First-principles data

Crystal & Space group & Case & Method & Remark & Result \\
\hline
rhombohedral ordered IrGe$_{0.25}$Si$_{0.75}$ & R3 & - & vdW-DF-C09 & doubtful & density of states within about 0.2 eV of the Fermi level 0.102 states/eV per atom \\
Ga3Al2InSb6 & Cm & +0.8% uniaxial strain along [100] & PBEsol & - & volume 23.6 Å³/atom \\